Mg2Ga2Se5 (P-3m1) by HSE06 with spin–orbit coupling -> undoped electrical conductivity over relaxation time along the a axis at 600 K 2.9e-05 ×10¹⁸ per Ω m s, conductivity-to-relaxation-time ratio (undoped, c direction, 600 K) 1.2e-05 ×10¹⁸ per Ω m s
Sr5Bi2OS (P4/mmm) by r2SCAN with spin–orbit coupling (remark: The undoped crystal's own electrons and holes change the coefficient by 10 μV/K or more up to 10¹⁸ per cm³ at 900 K, and the second set's often at heavier doping and lower temperature too. Those values hang on the gap, and on giving electrons and holes the same relaxation time. r2SCAN usually makes a gap too narrow. HSE06 gives these bands a gap of 0.90 eV) -> undoped electrical conductivity over relaxation time at room temperature 1e-06 ×10¹⁸ per Ω m s
RbCu2TaTe4 (Ama2) by r2SCAN with spin–orbit coupling (remark: The undoped crystal's own electrons and holes change the coefficient by 10 μV/K or more up to 10¹⁸ per cm³ at 900 K, and the second set's often at heavier doping and lower temperature too. Those values hang on the gap, and on giving electrons and holes the same relaxation time. r2SCAN usually makes a gap too narrow. HSE06 gives these bands a gap of 1.70 eV) -> undoped electrical conductivity over relaxation time at 600 K 3.3e-05 ×10¹⁸ per Ω m s
CIPS (CuInP2S6) by r2SCAN with spin–orbit coupling -> undoped electrical conductivity over relaxation time at 900 K 6.2e-05 ×10¹⁸ per Ω m s
CuRhSnS4 (Imma) by HSE06 with spin–orbit coupling -> undoped electrical conductivity over relaxation time along the a axis at 900 K 0.00072 ×10¹⁸ per Ω m s, intrinsic b-axis conductivity per unit relaxation time (σb/τ) at T = 900 K 0.00075 ×10¹⁸ per Ω m s, conductivity-to-relaxation-time ratio (undoped, c direction, 900 K) 0.00074 ×10¹⁸ per Ω m s
BaPd2S4 (P21/m) by HSE06 with spin–orbit coupling -> intrinsic conductivity normalised by the scattering time τ along the axis of highest σ at 900 K 0.00026 ×10¹⁸ per Ω m s, undoped electrical conductivity over relaxation time along the second principal axis at 900 K 0.00012 ×10¹⁸ per Ω m s, undoped σ/τ along the least conducting axis at 900 K 0.00010 ×10¹⁸ per Ω m s
ordered Cd0.2Zn0.8S (P3m1) by r2SCAN with spin–orbit coupling -> undoped electrical conductivity over relaxation time at 900 K 1.8e-05 ×10¹⁸ per Ω m s
ordered CaTe0.8Se0.2 (Immm) by HSE06 with spin–orbit coupling -> undoped electrical conductivity over relaxation time at 900 K 2e-05 ×10¹⁸ per Ω m s
TiGeO3 (I4/m) by r2SCAN+U with spin–orbit coupling -> undoped electrical conductivity over relaxation time at 900 K 2e-05 ×10¹⁸ per Ω m s
Ba2OTe (P4/nmm) by r2SCAN with spin–orbit coupling -> undoped electrical conductivity over relaxation time at 900 K 3.2e-05 ×10¹⁸ per Ω m s
CdIn4Sb4Se (R3m) by r2SCAN with spin–orbit coupling (remark: The undoped crystal's own electrons and holes change the coefficient by 10 μV/K or more up to 10¹⁸ per cm³ at 300 K, up to 10¹⁹ at 600 K and up to 10²⁰ at 900 K, and the second set's often at heavier doping and lower temperature too. Those values, of which some even have their sign reversed, hang on the gap, and on giving electrons and holes the same relaxation time. r2SCAN can close a real gap. HSE06 gives these bands a gap of 0.09 eV) -> conductivity-to-relaxation-time ratio (undoped, c direction, 300 K) 0.22 ×10¹⁸ per Ω m s, conductivity-to-relaxation-time ratio (undoped, c direction, 600 K) 0.68 ×10¹⁸ per Ω m s, conductivity-to-relaxation-time ratio (undoped, c direction, 900 K) 1.3 ×10¹⁸ per Ω m s
In2MoO6 (P4_2/mnm) by r2SCAN with spin–orbit coupling (remark: The undoped crystal's own electrons and holes change the coefficient by 10 μV/K or more up to 10¹⁸ per cm³ at 900 K, and the second set's often at heavier doping and lower temperature too. Those values hang on the gap, and on giving electrons and holes the same relaxation time. r2SCAN usually makes a gap too narrow. HSE06 gives these bands a gap of 2.32 eV) -> undoped electrical conductivity over relaxation time at 600 K 1.2e-05 ×10¹⁸ per Ω m s
NbO2I (Pnma) by r2SCAN with spin–orbit coupling (remark: The undoped crystal's own electrons and holes change the coefficient by 10 μV/K or more up to 10¹⁸ per cm³ at 900 K, and the second set's often at heavier doping and lower temperature too. Those values hang on the gap, and on giving electrons and holes the same relaxation time. r2SCAN usually makes a gap too narrow. HSE06 gives these bands a gap of 1.67 eV) -> undoped electrical conductivity over relaxation time along the a axis at 900 K 0.0014 ×10¹⁸ per Ω m s, conductivity-to-relaxation-time ratio (undoped, c direction, 600 K) 0.00035 ×10¹⁸ per Ω m s, conductivity-to-relaxation-time ratio (undoped, c direction, 900 K) 0.026 ×10¹⁸ per Ω m s
BaAgSF (P4/nmm) by r2SCAN with spin–orbit coupling -> undoped electrical conductivity over relaxation time along the a axis at 900 K 7e-05 ×10¹⁸ per Ω m s, conductivity-to-relaxation-time ratio (undoped, c direction, 900 K) 3.2e-05 ×10¹⁸ per Ω m s
La3AsS6 (Cmc2_1) by r2SCAN with spin–orbit coupling -> undoped electrical conductivity over relaxation time along the a axis at 900 K 1.4e-05 ×10¹⁸ per Ω m s, intrinsic b-axis conductivity per unit relaxation time (σb/τ) at T = 900 K 9.9e-06 ×10¹⁸ per Ω m s, conductivity-to-relaxation-time ratio (undoped, c direction, 900 K) 2.5e-05 ×10¹⁸ per Ω m s
Bi4O4Se3 (Amm2) by HSE06 with spin–orbit coupling -> undoped electrical conductivity over relaxation time at room temperature 2.7e-06 ×10¹⁸ per Ω m s
Pr2Ti2O5S2 (I4/mmm) by HSE06 hybrid DFT -> undoped electrical conductivity over relaxation time along the a axis at 900 K 5.2e-05 ×10¹⁸ per Ω m s
ordered Cd0.8Zn0.2Te (R3m) by HSE06 with spin–orbit coupling -> undoped electrical conductivity over relaxation time along the a axis at 600 K 1.1e-05 ×10¹⁸ per Ω m s, conductivity-to-relaxation-time ratio (undoped, c direction, 600 K) 9.1e-06 ×10¹⁸ per Ω m s, conductivity-to-relaxation-time ratio (undoped, c direction, 900 K) 0.0010 ×10¹⁸ per Ω m s
ordered In0.25Ga0.75N (P3m1) by HSE06 with spin–orbit coupling -> undoped electrical conductivity over relaxation time at 900 K 7e-05 ×10¹⁸ per Ω m s
Ba3Sn2 (P4_32_12) by HSE06 with spin–orbit coupling -> undoped electrical conductivity over relaxation time at room temperature 4.8e-06 ×10¹⁸ per Ω m s
Ca2Sc2Si2O (I4/mmm) by HSE06 with spin–orbit coupling -> undoped electrical conductivity over relaxation time at room temperature 14 ×10¹⁸ per Ω m s, undoped electrical conductivity over relaxation time at 600 K 19 ×10¹⁸ per Ω m s, undoped electrical conductivity over relaxation time at 900 K 25 ×10¹⁸ per Ω m s
Sn2Sb2Te4S (P-3m1) by r2SCAN with spin–orbit coupling (remark: The undoped crystal's own electrons and holes change the coefficient by 10 μV/K or more up to 10¹⁸ per cm³ at 300 K, up to 10¹⁹ at 600 K and up to 10²⁰ at 900 K, and the second set's often at heavier doping and lower temperature too. Those values hang on the gap, and on giving electrons and holes the same relaxation time. r2SCAN usually makes a gap too narrow. HSE06 gives these bands a gap of 0.11 eV) -> undoped electrical conductivity over relaxation time at room temperature 0.18 ×10¹⁸ per Ω m s, undoped electrical conductivity over relaxation time at 900 K 3.3 ×10¹⁸ per Ω m s
YZnPO (R-3m) by HSE06 with spin–orbit coupling -> undoped electrical conductivity over relaxation time at 900 K 4.1e-05 ×10¹⁸ per Ω m s
BaSnS2 (P2_1/c) by r2SCAN with spin–orbit coupling -> intrinsic conductivity normalised by the scattering time τ along the axis of highest σ at 900 K 3.6e-05 ×10¹⁸ per Ω m s, undoped electrical conductivity over relaxation time along the second principal axis at 900 K 2.1e-05 ×10¹⁸ per Ω m s, undoped σ/τ along the least conducting axis at 900 K 1.8e-05 ×10¹⁸ per Ω m s